Zn-Zr co-doped wurtzite AlN with 8.33% Zn and 8.33% Zr on the cation sites, (0001) film, equibiaxial strain +3%, one SQS realization, cell contents Al40Zn4Zr4N48; r2SCAN meta-GGA (remark: not checked against measurements); c-axis longitudinal acoustic velocity with piezoelectric stiffening 9.00 km/s
an antiparallel bilayer of HfS2 in AbC AcB stacking, at -4% biaxial strain, sites lettered from the bottom, anions in capitals; DFT-LDA (remark: not checked against measurements); VB edge position relative to E_vac on the upper side -5.884 eV; CB edge position vs. top vacuum level -5.651 eV
wurtzite GaN (space group P6_3mc), N_i-N_i, charge +1, spin 1/2, about C1 symmetry, nucleus: Ga with 4 N at 1.93 to 1.94 Å, 2.72 Å from the atom with the most spin; HSE06 hybrid DFT; ⁶⁹Ga quadrupole coupling constant 16.0 MHz; electric field gradient asymmetry parameter 0.61; spin-up minus spin-down electron count in the atom's Voronoi cell 0.006 electrons; spin-up minus spin-down s occupation in the atom's PAW sphere 0.003 electrons; l = 1 component of the spin population in the atom's PAW sphere 0.004 electrons; d contribution to the site's PAW-sphere spin magnetisation 0.002 electrons
CH3C(ads) layer on ZrSi2(021) (Si-term., c < a < b), 0.92 nm² surface supercell; rev-vdW-DF2 (remark: not checked against measurements); mean formation energy per adsorbate at 1.1 per nm², against CH4(g) and H2(g) 1.46 eV; mean formation energy per adsorbate at 2.2 per nm², against CH4(g) and H2(g) 1.46 eV; mean formation energy per adsorbate at 3.3 per nm², against CH4(g) and H2(g) 1.46 eV; mean formation energy per adsorbate at 4.4 per nm², against CH4(g) and H2(g) 1.61 eV; mean formation energy per adsorbate at 5.5 per nm², against CH4(g) and H2(g) 1.74 eV; mean formation energy per adsorbate at 6.6 per nm², against CH4(g) and H2(g) 1.84 eV